DFT results

According to HSE06+D3, a freestanding sheet of TeAsI (P21/m, no. 11) (4 layers thick) has an energy of cleavage of 0.19 J m⁻². At the DFT-PBEsol level, Ag_In in AuIn2 (Fm-3m, no. 225) (1 in every 16 substituted) (remark: doubtful) shows a substitution energy E_sub of 0.49 eV. At the rVV10 level, V substituting for Ge in orthorhombic GeS (Pnma) (1 in 16) shows a net magnetic moment of the simulation cell (spin only) of 3 μ_B and a maximum atom-resolved spin moment of 2.319 μ_B. According to MACE-MPA-0 (machine-learned potential), S_Se (site 2 of 4) in Hf2ZrSnSe8 (P2/m, no. 10) (1 in every 16 substituted) (remark: doubtful: it includes the strain energy of another functional's geometry) has a substitution energy E_sub of -0.23 eV.